tetragonal La$_2$MnIr$_4$Ga$_3$ in No. 115
functional: DFT-r2SCAN
5d orbital population per La atom (occupied states): 2.0
DOS-weighted average of E − E$_F$ over occupied La 5d states: -2.95 eV
4f orbital population per La atom (occupied states): 0.2
DOS-weighted average of E − E$_F$ over occupied La 4f states: -2.03 eV
3d orbital population per Mn atom (occupied states): 5.5
DOS-weighted average of E − E$_F$ over occupied Mn 3d states: -3.09 eV

CsZn4As3 in P4/mmm
functional: DFT-r2SCAN
4p orbital population per As atom (occupied states): 4.7
occupied As 4p band center relative to the valence band maximum: -2.79 eV

monoclinic KGdP$_4$O$_{12}$ in No. 15
functional: DFT-r2SCAN
3p orbital population per K atom (occupied states): 6.0
occupied K 3p band center relative to the valence band maximum: -11.09 eV
5d orbital population per Gd atom (occupied states): 1.1
occupied Gd 5d band center relative to the valence band maximum: -3.61 eV
4f orbital population per Gd atom (occupied states): 7.0
occupied Gd 4f band center relative to the valence band maximum: -2.04 eV

trigonal Cs$_3$Fe$_2$Cl$_9$ in No. 164
functional: r2SCAN+U+rVV10
5p orbital population per Cs atom (occupied states): 6.0
occupied Cs 5p band center relative to the valence band maximum: -5.64 eV
3d orbital population per Fe atom (occupied states): 5.8
occupied Fe 3d band center relative to the valence band maximum: -5.66 eV
3p orbital population per Cl atom (occupied states): 5.6
occupied Cl 3p band center relative to the valence band maximum: -1.32 eV

Y8CP3Te4 in R-3m
functional: r2SCAN+rVV10
4d orbital population per Y atom (occupied states): 2.0
2p orbital population per C atom (occupied states): 3.4
DOS-weighted average of E − E$_F$ over occupied C 2p states: -2.20 eV
3p orbital population per P atom (occupied states): 4.0
DOS-weighted average of E − E$_F$ over occupied P 3p states: -3.26 eV
5s orbital population per Te atom (occupied states): 1.6

Ti4CuGa5 in P4/m
functional: DFT-r2SCAN
4p orbital population per Ga atom (occupied states): 2.4
DOS-weighted average of E − E$_F$ over occupied Ga 4p states: -3.35 eV

tetragonal AgIn$_2$Ga$_2$ in No. 127
functional: DFT-r2SCAN
4d orbital population per Ag atom (occupied states): 9.7
DOS-weighted average of E − E$_F$ over occupied Ag 4d states: -5.14 eV
5s orbital population per In atom (occupied states): 1.3
DOS-weighted average of E − E$_F$ over occupied In 5s states: -4.50 eV
5p orbital population per In atom (occupied states): 1.7
DOS-weighted average of E − E$_F$ over occupied In 5p states: -4.00 eV

monoclinic Ba$_4$Sr$_3$Ca in No. 12
functional: DFT-r2SCAN
5p orbital population per Ba atom (occupied states): 6.0
DOS-weighted average of E − E$_F$ over occupied Ba 5p states: -14.58 eV

triclinic C$_{22}$H$_{32}$N$_{12}$O$_{10}$Zn in No. 2
functional: r2SCAN+rVV10
3d orbital population per Zn atom (occupied states): 10
occupied Zn 3d band center relative to the valence band maximum: -3.74 eV
2p orbital population per C atom (occupied states): 2.6
occupied C 2p band center relative to the valence band maximum: -5.35 eV
2p orbital population per O atom (occupied states): 4.9
occupied O 2p band center relative to the valence band maximum: -3.80 eV

cubic TlHg$_2$PaCl$_6$ in No. 225
functional: r2SCAN+rVV10
6s orbital population per Tl atom (occupied states): 1.9
occupied Tl 6s band center relative to the valence band maximum: -3.57 eV
6p orbital population per Tl atom (occupied states): 0.7
5d orbital population per Hg atom (occupied states): 10
occupied Hg 5d band center relative to the valence band maximum: -3.63 eV
6d orbital population per Pa atom (occupied states): 2.5

tetragonal CeIr$_2$B$_2$C in No. 139
functional: DFT-r2SCAN
2p orbital population per B atom (occupied states): 2.4
DOS-weighted average of E − E$_F$ over occupied B 2p states: -5.04 eV
2p orbital population per C atom (occupied states): 3.2
DOS-weighted average of E − E$_F$ over occupied C 2p states: -3.96 eV

tetragonal YMg$_2$Sn$_2$ in No. 123
functional: DFT-r2SCAN
4d orbital population per Y atom (occupied states): 2.2
DOS-weighted average of E − E$_F$ over occupied Y 4d states: -2.03 eV
5s orbital population per Sn atom (occupied states): 1.5
DOS-weighted average of E − E$_F$ over occupied Sn 5s states: -7.83 eV
5p orbital population per Sn atom (occupied states): 3.5
DOS-weighted average of E − E$_F$ over occupied Sn 5p states: -2.88 eV

monoclinic KTlBeF$_6$ in No. 11
functional: DFT-r2SCAN
3p orbital population per K atom (occupied states): 6.0
occupied K 3p band center relative to the valence band maximum: -8.94 eV
6s orbital population per Tl atom (occupied states): 0.6
occupied Tl 6s band center relative to the valence band maximum: -4.60 eV
6p orbital population per Tl atom (occupied states): 0.5
occupied Tl 6p band center relative to the valence band maximum: -2.52 eV

tetragonal MnPtAu$_2$ in No. 123
functional: DFT-r2SCAN
3d orbital population per Mn atom (occupied states): 5.4
DOS-weighted average of E − E$_F$ over occupied Mn 3d states: -3.45 eV
5d orbital population per Pt atom (occupied states): 9.2
DOS-weighted average of E − E$_F$ over occupied Pt 5d states: -3.11 eV
5d orbital population per Au atom (occupied states): 9.7
DOS-weighted average of E − E$_F$ over occupied Au 5d states: -4.96 eV

orthorhombic SrGdAgSe$_2$S in No. 63
functional: r2SCAN+rVV10
4d orbital population per Ag atom (occupied states): 9.7
occupied Ag 4d band center relative to the valence band maximum: -3.99 eV
5d orbital population per Gd atom (occupied states): 1.9
4f orbital population per Gd atom (occupied states): 7.1
occupied Gd 4f band center relative to the valence band maximum: -4.74 eV
4p orbital population per Se atom (occupied states): 4.9

monoclinic K$_2$HgNp$_3$O$_{12}$ in No. 12
functional: DFT-r2SCAN
5f orbital population per Np atom (occupied states): 3.6
occupied Np 5f band center relative to the valence band maximum: -2.33 eV
2p orbital population per O atom (occupied states): 4.5
occupied O 2p band center relative to the valence band maximum: -2.68 eV

tetragonal MnRh$_5$In$_4$ in No. 123
functional: DFT-r2SCAN
5p orbital population per In atom (occupied states): 2.0
DOS-weighted average of E − E$_F$ over occupied In 5p states: -4.20 eV

hexagonal CeZnSn in No. 194
functional: DFT-r2SCAN
5s orbital population per Sn atom (occupied states): 1.4
DOS-weighted average of E − E$_F$ over occupied Sn 5s states: -7.61 eV
5p orbital population per Sn atom (occupied states): 3.4
DOS-weighted average of E − E$_F$ over occupied Sn 5p states: -2.19 eV

CaTi4(AsO4)6 in R-3
functional: DFT-r2SCAN
2p orbital population per O atom (occupied states): 4.9
occupied O 2p band center relative to the valence band maximum: -2.16 eV

monoclinic KGaCr$_2$O$_8$ in No. 12
functional: DFT-r2SCAN
3p orbital population per K atom (occupied states): 6.0
occupied K 3p band center relative to the valence band maximum: -10.71 eV
4s orbital population per Ga atom (occupied states): 0.4
occupied Ga 4s band center relative to the valence band maximum: -6.30 eV
4p orbital population per Ga atom (occupied states): 0.7
occupied Ga 4p band center relative to the valence band maximum: -4.35 eV

tetragonal Th$_2$Au in No. 140
functional: DFT-r2SCAN
6d orbital population per Th atom (occupied states): 3.0
DOS-weighted average of E − E$_F$ over occupied Th 6d states: -1.60 eV
5f orbital population per Th atom (occupied states): 0.4
DOS-weighted average of E − E$_F$ over occupied Th 5f states: -1.26 eV
5d orbital population per Au atom (occupied states): 9.4
DOS-weighted average of E − E$_F$ over occupied Au 5d states: -5.36 eV

tetragonal Sr$_2$IrCu$_3$Ge$_4$ in No. 115
functional: DFT-r2SCAN
5d orbital population per Ir atom (occupied states): 8.2
DOS-weighted average of E − E$_F$ over occupied Ir 5d states: -2.97 eV
3d orbital population per Cu atom (occupied states): 9.7
DOS-weighted average of E − E$_F$ over occupied Cu 3d states: -3.47 eV
4s orbital population per Ge atom (occupied states): 1.6
DOS-weighted average of E − E$_F$ over occupied Ge 4s states: -8.77 eV

tetragonal Sr$_2$Pt$_3$AgGa$_4$ in No. 115
functional: DFT-r2SCAN
4p orbital population per Ga atom (occupied states): 2.3
DOS-weighted average of E − E$_F$ over occupied Ga 4p states: -3.11 eV

monoclinic NiPt$_5$ in No. 12
functional: DFT-r2SCAN
3d orbital population per Ni atom (occupied states): 8.6
DOS-weighted average of E − E$_F$ over occupied Ni 3d states: -2.34 eV
5d orbital population per Pt atom (occupied states): 9.0
DOS-weighted average of E − E$_F$ over occupied Pt 5d states: -3.49 eV

orthorhombic Rb$_3$ScAs$_2$ in No. 72
functional: r2SCAN+rVV10
4p orbital population per Rb atom (occupied states): 6.0
occupied Rb 4p band center relative to the valence band maximum: -12.21 eV
3d orbital population per Sc atom (occupied states): 1.7
4s orbital population per As atom (occupied states): 1.7
occupied As 4s band center relative to the valence band maximum: -9.22 eV
4p orbital population per As atom (occupied states): 4.5

triclinic RbH$_2$TeCl$_8$ in No. 2
functional: r2SCAN+rVV10
4p orbital population per Rb atom (occupied states): 6.0
DOS-weighted average of E − E$_F$ over occupied Rb 4p states: -9.72 eV
1s orbital population per H atom (occupied states): 0.4
DOS-weighted average of E − E$_F$ over occupied H 1s states: -6.03 eV
5s orbital population per Te atom (occupied states): 1.8
DOS-weighted average of E − E$_F$ over occupied Te 5s states: -12.15 eV

C2HAg2ClN2S2 in P21/c
functional: r2SCAN+rVV10
1s orbital population per H atom (occupied states): 0.7
occupied H 1s band center relative to the valence band maximum: -8.18 eV
3p orbital population per S atom (occupied states): 4.1
occupied S 3p band center relative to the valence band maximum: -4.21 eV
3p orbital population per Cl atom (occupied states): 5.7
occupied Cl 3p band center relative to the valence band maximum: -2.60 eV

monoclinic TlMnNpS$_4$ in No. 11
functional: DFT-r2SCAN
5f orbital population per Np atom (occupied states): 4.0
DOS-weighted average of E − E$_F$ over occupied Np 5f states: -0.98 eV
3p orbital population per S atom (occupied states): 4.5
DOS-weighted average of E − E$_F$ over occupied S 3p states: -2.87 eV

trigonal Ba$_2$Pd$_4$InSn in No. 164
functional: DFT-r2SCAN
5p orbital population per Ba atom (occupied states): 6.0
DOS-weighted average of E − E$_F$ over occupied Ba 5p states: -13.86 eV
4d orbital population per Pd atom (occupied states): 9.5
DOS-weighted average of E − E$_F$ over occupied Pd 4d states: -2.87 eV
5s orbital population per In atom (occupied states): 1.4
DOS-weighted average of E − E$_F$ over occupied In 5s states: -5.87 eV

triclinic TlMnF$_6$ in No. 2
functional: r2SCAN+U
2p orbital population per F atom (occupied states): 5.6
occupied F 2p band center relative to the valence band maximum: -3.29 eV

hexagonal CrP$_3$O$_9$ in No. 188
functional: r2SCAN+U
3d orbital population per Cr atom (occupied states): 4.0
occupied Cr 3d band center relative to the valence band maximum: -2.01 eV
3p orbital population per P atom (occupied states): 1.1
occupied P 3p band center relative to the valence band maximum: -6.55 eV
2p orbital population per O atom (occupied states): 5.0
occupied O 2p band center relative to the valence band maximum: -3.74 eV

monoclinic K$_2$Lu(CO$_3$)(PO$_4$) in No. 11
functional: DFT-r2SCAN
3p orbital population per K atom (occupied states): 6.0
occupied K 3p band center relative to the valence band maximum: -11.66 eV
5d orbital population per Lu atom (occupied states): 1.2
occupied Lu 5d band center relative to the valence band maximum: -3.73 eV
4f orbital population per Lu atom (occupied states): 14
occupied Lu 4f band center relative to the valence band maximum: -2.17 eV